Compound & Space group & Case & Method & Remark & Result \\
\hline
columbium carbide & Fm$\bar{3}$m, no. 225 & nickel diffusion by exchange with a vacancy, substitutional on the C site, paired with V_C & RPBE on r2SCAN geometries & not checked against measurements; the ideal crystal is unstable in this method; activation energies built on it missed their lab check & activation energy for migration in three dimensions 2.36 eV; highest saddle-point energy for solute jumps, relative to the most stable solute–vacancy pair 1.68 eV \\
ditantalum carbide & P$\bar{3}$m1, no. 164 & osmium diffusion by exchange with a vacancy, substitutional on the Ta site, paired with V_Ta & r2SCAN & not checked against measurements; activation energies built on it missed their lab check & migration energy in the (001) plane 3.42 eV; upper bound on the barrier to 3D long-range migration, E$_{m}$ 3.93 eV; highest saddle-point energy for solute jumps, relative to the most stable solute–vacancy pair 3.42 eV \\
AlOs & Pm$\bar{3}$m, no. 221 & tin diffusion by exchange with a vacancy, substitutional on the Al site, paired with V_Al & RPBE on r2SCAN geometries & not checked against measurements; an upper bound; activation energies built on it missed their lab check & activation energy for migration in three dimensions 3.83 eV; highest saddle-point energy for solute jumps, relative to the most stable solute–vacancy pair 3.34 eV \\
diffusion of the pair of substitutional W and a vacancy on Ni sites along the Σ5 (310)[001] symmetric tilt grain boundary in CsCl-type NiAl & - & - & PBEsol & not checked against measurements; a lower path may exist & activation energy for migration along [001] 2.29 eV \\
rhodium aluminide & Pm$\bar{3}$m, no. 221 & nickel diffusion by exchange with a vacancy, substitutional on the Rh site, paired with V_Rh & r2SCAN & not checked against measurements; an upper bound; activation energies built on it missed their lab check & activation energy for migration in three dimensions 3.59 eV; highest saddle-point energy for solute jumps, relative to the most stable solute–vacancy pair 3.00 eV \\
diffusion of the interstitial B in bulk Al3Sc & - & - & RPBE & the same calculation in r2SCAN missed its lab check & barrier to migration 1.57 eV \\
niobium disilicide & P6$_{2}$22, no. 180 & nickel diffusion by exchange with a vacancy, substitutional on the Si site, paired with V_Si & r2SCAN & not checked against measurements; activation energies built on it missed their lab check & E$_{m}$ along [001] 0.78 eV; upper bound on the barrier to 3D long-range migration, E$_{m}$ 1.10 eV; highest saddle-point energy for solute jumps, relative to the most stable solute–vacancy pair 0.78 eV \\
TaN & P-62m & Ge migration by the vacancy mechanism, on Ta's site, paired with a vacancy of Ta & RPBE on r2SCAN geometries & not checked against measurements; a structure wasn't relaxed in its final electronic state; activation energies built on it missed their lab check & E$_{m}$ along [001] 3.72 eV; upper-bound migration barrier for diffusion in the (001) plane 4.85 eV; upper bound on the barrier to 3D long-range migration, E$_{m}$ 5.34 eV; highest saddle-point energy for solute jumps, relative to the most stable solute–vacancy pair 1.09 eV \\